DFT results

bare tungsten(110), AlCl3 adsorbed on a full inhibitor layer of butanethiol (bound by BuSH → C4H9* + S* + ½ H2; 2.7 per nm²), less one molecule per cell,, in-plane cell area 1.48 nm² | r2SCAN+rVV10 | shortest distance from the molecule's Cl to the surface's W: 2.58 Å | shortest distance from the molecule's Al to the surface's W: 2.68 Å | height of the precursor's Al above the undisturbed layer's top heavy atom: -2.0 Å | net Bader charge of the adsorbed molecule: -0.48 e
bare CoSi2(111), ending in a Si-Co-Si trilayer | RPBE ΔSCF on r2SCAN+rVV10 geometries (remark: its lab check passed, but had no case like this; its calibration, in a metal, may not carry over) | core-level Co 2p3/2 binding energy (interior line, in the bulk, from the Fermi level, calibrated to one measured line): 778.61 eV
amorphous In-Ga-Zn-O (In:Ga:Zn = 1:3:2), Zn atom (bonded to 4 O; to 5 O without the defect; 3.99 Å from the defect) at an O vacancy (charge 0; the missing O was bonded to 2 In and 1 Ga; nearest metals Ga at 1.6 Å, In at 1.7 Å, In at 2.2 Å, Zn at 2.7 Å and Ga at 2.7 Å) | HSE06 on r2SCAN geometries (remark: such values missed their lab check; a learned potential made the glass) | quadrupole coupling C_Q of ⁶⁷Zn: -24.5 MHz
gas-phase unimolecular decomposition of the C5F10O cation to (CF3)2CFC(O)CF2 + F⁺, parent molecule: perfluoro(3-methyl-2-butanone) | ωB97M-V//ωB97X-D3(BJ) (remark: not checked against measurements) | dissociation energy at 0 K: 11.03 eV
reduced-density amorphous InGaZnO4 (ρ = 5.24 g cm⁻³), O atom (bonded to 1 In, 1 Ga and 2 Zn; 3.28 Å from the defect) at an O vacancy (charge 0; the missing O was bonded to 1 Ga and 2 Zn; nearest metals Ga at 1.4 Å, Zn at 1.6 Å, Zn at 2.4 Å, Zn at 3.2 Å and In at 3.5 Å) | LAK on r2SCAN geometries (remark: such values missed their lab check; a learned potential made the glass) | quadrupole coupling C_Q of ¹⁷O: -2.60 MHz
4-layer stack of WSi2N4 in AbBcBbA BcCaCcB CaAbAaC AbBcBbA stacking, atomic planes listed from the bottom, A/B/C for anions and a/b/c for cations | rev-vdW-DF2 (remark: not checked against measurements) | mean electrostatic potential at layer 2's atoms minus layer 1's (from the bottom): 140.7 mV | mean electrostatic potential at layer 3's atoms minus layer 2's (from the bottom): 139.9 mV | mean electrostatic potential at layer 4's atoms minus layer 3's (from the bottom): 135.7 mV
Ge-doped monoclinic Hf0.25Zr0.75O2 (P21/c) with 3.12% of cation sites substituted, σ = 0, single SQS configuration, Zr24Hf7GeO64 | LDA (remark: not checked against measurements) | mean optical permittivity: 5.21
AlN (aluminum nitride) (space group P63mc, No. 186), ordered alloy formed by replacing 1 out of every 8 Al atoms with Zn, wurtzite, charge-neutral Al7ZnN8 supercell, space group P3m1, (10-10)[-12-10] shear, other stress components relaxed | r²SCAN | true shear stress (at 1.4% shear strain): 1.30 GPa | true shear stress (at 3.5% shear strain): 3.23 GPa | true shear stress (at 7% shear strain): 6.63 GPa | true shear stress (at 10.5% shear strain): 10.0 GPa | true shear stress (at 14% shear strain): 13.0 GPa | true shear stress (at 17.5% shear strain): 15.3 GPa
NH2OH + Ge(OH)2(SiH3)2 → Ge(OH)2(ONH2)(SiH3) + SiH4 (in water), 1 M undissociated species in pure water, implicit solvent only | r2SCAN-D4/SMD//B3LYP-D4 (remark: checked against only a few measurements) | Gibbs energy of reaction at 25 °C: -33.5 kJ/mol
the gas-phase reaction Hf(NiPr2)4 → Hf(NiPr2)3 + NiPr2 | a collision-limit estimate on ωB97M(2)//PBE0-D3(BJ) (remark: not checked against measurements; the functionals disagree widely) | log10 of an upper bound on the high-pressure rate constant in s⁻¹ (200 °C): -18.6 | log10 of an upper bound on the high-pressure rate constant in s⁻¹ (300 °C): -11.6 | log10 of an upper bound on the high-pressure rate constant in s⁻¹ (400 °C): -6.7
cleavage of hydrogen from surface-bound SiH2CH3, with SiHCH3 and H both staying adsorbed, on tetragonal MoSi2(112) terminated by silicon | harmonic transition-state theory on rev-vdW-DF2 (remark: this method missed its lab check on barriers; the saddle has no imaginary mode on a rigid slab) | log10 of the forward rate constant in s⁻¹ (200 °C): 8.9 | log10 of the forward rate constant in s⁻¹ (300 °C): 9.3 | log10 of the forward rate constant in s⁻¹ (400 °C): 9.6 | log10 of the backward rate constant in s⁻¹ (300 °C, per site at unit coverages): 7.0
wurtzite-type ZnO containing Ti at 2.08% of cation sites and charge-balancing cation vacancies at 2.08% of cation sites, σ = 0, single SQS configuration, Zn46TiO48 | r²SCAN (remark: not checked against measurements) | longitudinal sound speed along c at open circuit: 6.30 km/s